At the revPBE0 level, In3AlAs4 (space group Amm2, no. 38) (on the lattice of In3AlP4) shows a calculated energy gap of 2.24 eV. According to GGA-PBEsol, CaMgO2 (calcium magnesium oxide) (space group Pmmn, no. 59) has a calculated energy gap of 4.29 eV. At the HSE06+D3 level, HgI2 (mercuric iodide) (space group Cmc21, no. 36) shows a calculated energy gap of 3.28 eV. Measurements on it find a band gap of 2.39 eV (β). At the HSE12+SOC level, BaSiO3 (barium metasilicate) (space group R-3m, no. 166) shows a calculated energy gap of 5.89 eV. At the optB88-vdW level, Zn2SeTe (space group P3m1, no. 156) shows a calculated energy gap of 0.41 eV. Measurements on ZnSe0.5Te0.5 (alloy, F-43m) find a band gap of 2.12 eV. According to GGA-PBEsol, TiVGe (space group P4/nmm, no. 129) (+2.4% shear strain between [001] and [110]) has a calculated energy gap of 0.00 eV. According to r²SCAN, La3LuSe4F4 (space group Imm2, no. 44) has a calculated energy gap of 2.87 eV. According to WC, TaNi3 (space group Pm-3n) has a calculated energy gap of 0.00 eV. According to HSE, SrMgF4 (strontium magnesium fluoride) (space group I41/a, no. 88) has a calculated energy gap of 9.00 eV. According to HSE, Al2BP3 (space group Imm2, no. 44) has a calculated energy gap of 1.58 eV. According to AM05, LiLaNI (space group R3m) has a calculated energy gap of 2.17 eV. According to HSE12, MgZnSSe (space group Pmm2) (+2% biaxial strain in the (001) plane, other dimensions held) has a calculated energy gap of 3.36 eV. According to HSE, La3MnSb (space group P4mm, no. 99) has a calculated energy gap of 0.00 eV. At the M06-SX level, Cu2HfS3 (space group P21/m) shows a calculated energy gap of 1.59 eV. At the HSE level, Ag2AsGaO4 (space group P-3m1, no. 164) shows a calculated energy gap of 1.31 eV. According to HSEsol, Ti3Pt4 (space group I4/mmm) (-0.8% uniaxial strain along [100]) has a calculated energy gap of 0.00 eV.